First-principles data

monoclinic Ag3CoCu2 [C2/m, monoclinic], (100) face, 12.3 Å thick / r2SCAN (remark: doubtful) / density of states within about 0.2 eV of the Fermi level: 0.357 states/eV per atom / spin polarisation near the Fermi level: -25.02 %
hexagonal In3Pd2PtTi3 [P-62m, hexagonal] / HSE06 / density of states within about 0.4 eV of the Fermi level: 0.288 states/eV per atom / spin polarisation near the Fermi level: 1.53 % / shear modulus (Hill average): 55.68 GPa / Young's modulus (Hill average): 146.5 GPa / elastic constant C11: 232.1 GPa / elastic constant C12: 113.5 GPa
SrAgGa6 [P4/mmm] / PET-OMAD-S (machine-learned potential) / elastic constant C44: 21.89 GPa / highest zone-centre vibration of the computed cell: 224.9 cm⁻¹ / Poisson's ratio (Hill average): 0.350 / longitudinal speed of sound in a polycrystal: 3.590 km/s / transverse speed of sound in a polycrystal: 1.724 km/s / elastic Debye temperature: 212.8 K
hexagonal Ag3Ba2Ga6Hg [P-6m2, hexagonal] / PBEsol / transverse speed of sound in a polycrystal: 1.852 km/s / elastic Debye temperature: 222.3 K
orthorhombic AuBr3Cs4 [Cmmm, orthorhombic], neutral interstitial Cs, 32-atom simulation cell / r²SCAN+D3(BJ) / net spin moment of the cell: 1 μB / largest spin moment on one atom: 0.047 μB
orthorhombic CuLa2Mg4Pt [Amm2, orthorhombic], substitutional Zn on the Cu site, site fraction 1/4 / HSE06 (remark: doubtful: it includes the strain energy of another functional's geometry) / substitution energy: 0.0 eV
rhombohedral Cu3GeMg2 [R-3m, rhombohedral], neutral Ge monovacancy, 24-atom cell, chemical potentials of the pure elements / PET-OMat-S (machine-learned potential) / formation energy: 1.1 eV
tetragonal Ge5La8Rh [I-4, tetragonal] / BLYP / density of states within about 0.4 eV of the Fermi level: 0.637 states/eV per atom
rhombohedral Nb6Ru7 [R-3m, rhombohedral], (10-11) face, 8.7 Å thick / r2SCAN / mean distance to the nearest neighbour: 2.550 Å / distance between the film's outermost nuclei: 8.167 Å / shortest distance between two atoms: 2.426 Å
BiTeO4 [P1], Sb substituting for Bi (site 3 of 3), 1 in 8 / HSE06 / calculated widest gap near the Fermi level: 3.383 eV / calculated gap between filled and empty levels: 3.383 eV
tetragonal HfMgPt2Sr [I-4m2, tetragonal], substitutional Co on the Pt site, site fraction 1/10 / r2SCAN / density of states within about 0.4 eV of the Fermi level: 0.600 states/eV per atom
monoclinic HgTe3Zn2 [Cm, monoclinic], neutral Te on the Hg site, 30-atom cell, chemical potentials of the pure elements / LDA (remark: doubtful: it includes the strain energy of another functional's geometry) / formation energy: 1.7 eV